{"formula": "ordered La2Se0.75S2.25", "sg": "Pm", "xc": "HSE06", "density [g/cm^3]": 5.278, "nearest-neighbor distance averaged over all atoms [Å]": 2.914, "cell length a [Å]": 7.695, "cell parameter along the b axis [Å]": 4.165, "unit-cell parameter c [Å]": 16.07, "∠(a, c) of the conventional cell [°]": 90.05}
{"formula": "MoTaCN", "sg": "P31m", "xc": "r2SCAN", "density [g/cm^3]": 11.17, "nearest-neighbor distance averaged over all atoms [Å]": 2.061, "cell length a [Å]": 5.209, "unit-cell parameter c [Å]": 5.749, "average first-shell bond length around the Mo site [Å]": 2.121}
{"formula": "ordered Zr0.5Ti0.5SSe", "sg": "P3m1", "xc": "r²SCAN+rVV10", "density [g/cm^3]": 4.379, "nearest-neighbor distance averaged over all atoms [Å]": 2.538, "cell length a [Å]": 3.618, "unit-cell parameter c [Å]": 24.16, "average of the 6 shortest interatomic distances from the Zr site [Å]": 2.605}
{"formula": "ordered Ba0.5Sr1.5BiInS5", "sg": "Cm", "xc": "r2SCAN", "density [g/cm^3]": 4.854, "nearest-neighbor distance averaged over all atoms [Å]": 2.672, "cell length a [Å]": 18.10, "cell parameter along the b axis [Å]": 4.092, "unit-cell parameter c [Å]": 12.64, "∠(a, c) of the conventional cell [°]": 90.58}
{"formula": "YIn2GaO6", "sg": "P-6m2", "xc": "r2SCAN", "density [g/cm^3]": 6.136, "nearest-neighbor distance averaged over all atoms [Å]": 2.077, "cell length a [Å]": 3.514, "unit-cell parameter c [Å]": 12.26, "average of the 5 shortest interatomic distances from the Y site [Å]": 2.134}
{"formula": "SnPt3Ge2", "sg": "P6/mmm", "xc": "r2SCAN", "density [g/cm^3]": 12.45, "nearest-neighbor distance averaged over all atoms [Å]": 2.602, "cell length a [Å]": 5.925, "unit-cell parameter c [Å]": 3.727, "average of the 10 shortest interatomic distances from the Pt site [Å]": 2.789}
{"formula": "RbKAu2C4", "sg": "I4/mmm", "xc": "r2SCAN", "density [g/cm^3]": 4.711, "nearest-neighbor distance averaged over all atoms [Å]": 1.904, "cell length a [Å]": 6.202, "unit-cell parameter c [Å]": 10.38, "average distance between K and its 8 nearest neighbours [Å]": 3.162, "average distance between Rb and its 8 nearest neighbours [Å]": 3.162}
{"formula": "WMo5", "sg": "C2/m", "xc": "r2SCAN", "density [g/cm^3]": 11.71, "nearest-neighbor distance averaged over all atoms [Å]": 2.728, "cell length a [Å]": 9.462, "cell parameter along the b axis [Å]": 4.457, "unit-cell parameter c [Å]": 5.469, "∠(a, c) of the conventional cell [°]": 125.3}
{"formula": "Y2ZnIn", "sg": "Amm2", "xc": "r2SCAN", "density [g/cm^3]": 5.779, "nearest-neighbor distance averaged over all atoms [Å]": 2.982, "cell length a [Å]": 4.517, "cell parameter along the b axis [Å]": 3.938, "unit-cell parameter c [Å]": 11.57, "average of the 2 shortest interatomic distances from the In site [Å]": 2.851}
{"formula": "LuRh3B2", "sg": "P6/mmm", "xc": "r2SCAN", "density [g/cm^3]": 10.87, "nearest-neighbor distance averaged over all atoms [Å]": 2.342, "cell length a [Å]": 5.352, "unit-cell parameter c [Å]": 3.111, "average of the 20 shortest interatomic distances from the Lu site [Å]": 3.095}
{"formula": "TaNb2V2", "sg": "Cmcm", "xc": "PBEsol", "density [g/cm^3]": 9.865, "nearest-neighbor distance averaged over all atoms [Å]": 2.698, "cell length a [Å]": 4.439, "cell parameter along the b axis [Å]": 15.92, "unit-cell parameter c [Å]": 4.464, "average distance between Ta and its 8 nearest neighbours [Å]": 2.769}
{"formula": "ordered Ga0.25Al0.75As0.75P0.25", "sg": "R3m", "xc": "r2SCAN", "density [g/cm^3]": 3.794, "nearest-neighbor distance averaged over all atoms [Å]": 2.414, "cell length a [Å]": 7.954, "unit-cell parameter c [Å]": 9.741, "average of the 4 shortest interatomic distances from the P site [Å]": 2.395}